First-principles data

ZrW3S4Se4 [P-6m2, no. 187], -2.4% biaxial strain in the (0001) plane; GFN1-xTB (tight binding) (remark: doubtful: it relaxed to a cell whose proportions differ from the given one's by over 8%); cell volume per atom 18.3 Å^3/atom
In4GaAs2Bi3 [I-4m2, no. 119]; DFT (PBE); D_calc 6.317 g cm⁻³; average nearest-neighbor distance 2.788 Å; cell parameter a 4.580 Å; unit-cell edge length c 32.72 Å; avg. NN distance at the Bi site (4 neighbors) 2.922 Å